Calculated properties

PBE0-D3(BJ)//ωB97X-D3(BJ) run on gas-phase dissociative ionization e⁻ + ZrCl3(OEt) → ZrCl2(OEt)⁺ + Cl + 2 e⁻ (remark: not checked against measurements) finished: thermochemical reaction threshold ΔE(0 K) = 11.99 eV